Computed values

Task: estimate the DFT-PBEsol result for MnFe2Pt2Pd5 (No. 99) (at the lattice parameters of MnFe2Pt2Ni5).
Answer: mean NN distance 2.492 angstrom and ⟨d⟩ from the Pd site to its 12 NNs 2.566 angstrom

Task: estimate the DFT-r2SCAN result for Fe2PtCoNi4 (P4/mmm).
Answer: net magnetic moment μ 1.41 μ_B/atom

Task: estimate the MACE-MPA-0 (machine-learned potential) result for AgAuCdSiS4 (No. 82).
Answer: volume per atom 22.7 Å^3/atom

Q: What does DFT-r2SCAN give for SnSi5 (Fmm2)?
A: The volume per atom is 23.5 Å^3/atom.

Task: estimate the MN12-SX result for GaAlTe2 (I4/mcm).
Answer: calculated energy gap 1.38 eV

Task: estimate the MEAM (force field) result for Fe2CoNi5 (No. 47) (uniaxial strain ε = +1.2% along [001]).
Answer: volume per atom 11.3 Å^3/atom

Task: estimate the DFT-r2SCAN result for FeCoPtAu5 (Pmm2).
Answer: near-Fermi-level density of states (DOS, window half-width ≈ 0.2 eV) 0.512 states/eV per atom, spin polarisation near the Fermi level -53.36 %, VRH shear modulus G 28.64 GPa, Young's modulus (Voigt–Reuss–Hill average) 81.20 GPa, highest spin magnetic moment among all atomic sites 3.344 Bohr magnetons and Voigt-Reuss-Hill Poisson ratio ν_VRH 0.417

Task: estimate the PBEsol+DMFT result for cubic CsFeO2 (remark: not the ground state).
Answer: maximum long-time d-shell magnetic moment in the paramagnetic phase 4.618 Bohr magnetons and max. instantaneous d moment 4.652 Bohr magnetons

Task: estimate the DFT-r2SCAN result for ZrTaW2C4 (C2/m).
Answer: unit-cell parameter a 10.43 angstrom, lattice constant b 3.149 angstrom, unit cell dimension c 5.521 angstrom, theoretical density 12.77 g/cc, mean NN distance 2.180 angstrom and ∠(a, c) of the conventional cell 99.53 °

Q: What does r2SCAN+rVV10 give for Sr4PdAg3 (No. 166)?
A: The calculated energy gap is 0.00 eV.

Q: What does r2SCAN+rVV10+SOC give for NbZrW2C4 (No. 74) (Imma ordering, 46% unlike pairs)?
A: The near-Fermi-level density of states (DOS, window half-width ≈ 0.4 eV) is 0.339 states/eV per atom.

Task: estimate the DFT-r2SCAN result for CsTaAs2O8 (No. 12) (+1% biaxial strain parallel to (010)).
Answer: E_strain 0.157 meV per atom and average in-plane stress (σ_xx + σ_yy)/2 (tensile > 0) 0.408 GPa

Q: What does r2SCAN+rVV10 give for TiMo3 (No. 225) (+3% biaxial strain parallel to (111))?
A: The near-Fermi-level density of states (DOS, window half-width ≈ 0.2 eV) is 0.797 states/eV per atom and the mean carrier speed at the Fermi energy is 5.532 10⁵ m/s.

Task: estimate the r2SCAN+D4 result for zinc-blende MgS.
Answer: calculated lowest direct band-gap energy E_dir 4.193 eV

Q: What does PBEsol+DMFT give for FeCo2Ni (I4/mmm) (on the lattice of FePt2Ni)?
A: The maximum long-time d-shell magnetic moment in the paramagnetic phase is 2.646 Bohr magnetons and the max. instantaneous d moment is 2.837 Bohr magnetons.

Q: What does DFT-r2SCAN give for La6SbPO6 (No. 8)?
A: The volume per atom is 21.5 Å^3/atom.

Q: What does SOGGA11 give for YC (P-6m2)?
A: The ΔH_f is 0.21 eV/atom.

Q: What does DFT-PBEsol give for InGaMgSe4 (No. 160)?
A: The volume per atom is 25.3 Å^3/atom.

Q: What does DFT-PBEsol give for Co2Pt2Ni3 (No. 65)?
A: The ΔH_f is 0.01 eV/atom.

Q: What does DFT-PBEsol give for NpAu2Si2 (I4/mmm)?
A: The ΔH_f is -0.21 eV/atom.

Q: What does DFT-PBEsol give for Si3Ge2Sn (No. 119)?
A: The VRH shear modulus G is 46.76 GPa, the Young's modulus (Voigt–Reuss–Hill average) is 115.8 GPa, the second-order elastic constant C11 is 143.1 GPa, the second-order elastic constant C12 is 29.32 GPa, the second-order elastic constant C13 is 49.99 GPa and the second-order elastic constant C33 is 120.5 GPa.

Task: estimate the DFT (LDA) result for Hf2TiV2Se10 (No. 164).
Answer: bulk modulus B 41 GPa

Task: estimate the PET-OMat-S (machine-learned potential) result for KPtH3 (No. 194) (at the lattice parameters of KPdH3).
Answer: VRH shear modulus G 13.54 GPa, Young's modulus (Voigt–Reuss–Hill average) 35.46 GPa, second-order elastic constant C11 31.70 GPa, second-order elastic constant C12 12.94 GPa, second-order elastic constant C13 8.52 GPa and second-order elastic constant C33 242.2 GPa

Q: What does LDA (VWN) give for RuAu7 (No. 225) (at the lattice parameters of RuIr7)?
A: The near-Fermi-level density of states (DOS, window half-width ≈ 0.2 eV) is 0.660 states/eV per atom and the highest spin magnetic moment among all atomic sites is 0.000 Bohr magnetons.